formula & symmetry & system & functional & remark & result \\
\hline
gas-phase dissociative electron attachment e⁻ + GeMe2Cl → GeMeCl + CH3⁻ & - & - & r²SCAN-D4//ωB97X-D3(BJ) & not checked against measurements & thermodynamic threshold (T = 0 K) 1.83 eV \\
nickel monoaluminide & Pm-3m, no. 221 & Al-site Mn & DFT-r2SCAN & - & QTAIM atomic charge q(Mn) 0.60 e; Mn magnetic moment 3.66 μ_B; trace of the relaxation volume tensor 1.1 Å^3; nearest Mn–Ni separation 2.51 Å; nearest Mn–Al separation 2.84 Å \\